Calculated properties

Sb3AlNAs3 (space group Cm) was studied in r²SCAN (remark: doubtful: it relaxed to a cell whose proportions differ from the given one's by over 8%), where its volume per atom equals 26.0 Å^3/atom.